Task: estimate the scalar-relativistic PBE0 result for a single gas-phase pair of neutral Li and Hf atoms (lowest electronic state found, relative to the separate atoms) (remark: not checked against measurements; lacks spin-orbit coupling, which matters here).
Answer: interatomic potential at 1.3 Å 9.009 eV, interatomic potential at 1.4 Å 6.175 eV, interatomic potential at 1.5 Å 4.345 eV, interatomic potential at 1.6 Å 3.125 eV, interatomic potential at 1.8 Å 1.664 eV and interatomic potential at 2 Å 0.591 eV

Q: What does scalar-relativistic MP2 give for a single gas-phase pair of neutral C and Bi atoms (lowest electronic state found, relative to the separate atoms) (remark: not checked against measurements)?
A: The interatomic potential at 0.3 Å is 3238.1 eV, the interatomic potential at 0.35 Å is 2197.0 eV, the interatomic potential at 0.4 Å is 1546.6 eV, the interatomic potential at 0.45 Å is 1122.4 eV, the interatomic potential at 0.5 Å is 831.4 eV and the interatomic potential at 0.6 Å is 472.2 eV.

Task: estimate the scalar-relativistic CCSD(T) result for a single gas-phase pair of neutral Fe and In atoms (lowest electronic state found, relative to the separate atoms) (remark: not checked against measurements; less sure, as one determinant describes the pair poorly).
Answer: interatomic potential at 1.2 Å 66.52 eV, interatomic potential at 1.3 Å 43.96 eV, interatomic potential at 1.4 Å 28.53 eV, interatomic potential at 1.5 Å 18.76 eV and interatomic potential at 1.6 Å 12.22 eV

Q: What does scalar-relativistic LDA give for an isolated pair of neutral Cr and I atoms (lowest electronic state found, relative to the separate atoms) (remark: not checked against measurements)?
A: The interatomic potential at 2.2 Å is -2.891 eV.